Calculations on the (001) surface of stannite Cu2HgSiTe4 (space group I-42m) with r2SCAN+rVV10 yield an ionization energy of 4.77 eV.
With r2SCAN, we obtain for the (0001) surface of Ba$_{5}$Ta$_{4}$O$_{15}$ (space group P$\bar{3}$m1) an ionization energy of 4.97 eV.
Calculations on the (001) surface of Ba3SrSb2O9 (space group P-1) with r2SCAN yield an ionization energy of 3.74 eV.
With r2SCAN+rVV10, we obtain for the (110) surface of half-Heusler LiMgP an ionization energy of 4.84 eV.
With r2SCAN, we obtain for the (20$\bar{1}$) surface of ZnSnO$_{2}$ (space group C2/m) an ionization energy of 5.47 eV.
With r2SCAN, we obtain for the (102) surface of cotunnite-type CaH2 (space group Pnma) an ionization energy of 5.36 eV.
Calculations on the (110) surface of Mg$_{2}$BeN$_{2}$ (space group I4/mmm) with r2SCAN yield an ionization energy of 4.64 eV.
With r2SCAN, we obtain for the (010) surface of Sr$_{4}$CoSbO$_{8}$ (space group Cmmm) an ionization energy of 3.26 eV.